DFT results

According to SCAN0, Al5P3As2 (space group R3m) ((0001) biaxial strain, ε = +2.4%) has a calculated minimum direct energy gap of 3.668 eV.
At the HISS level, La2AlCd (space group P4/mmm) (remark: without LO-TO splitting) shows a highest Γ-point phonon frequency of 213 cm^-1.
At the r2SCAN+D3(BJ) level, TiF (space group R-3m) (at 6 GPa) (remark: without LO-TO splitting) shows a highest Γ-point phonon frequency of 571 cm^-1.
According to HISS, Al5As2Sb3 (space group R3m) (constrained to the Ga5As2Sb3 lattice) has a calculated minimum direct energy gap of 1.546 eV.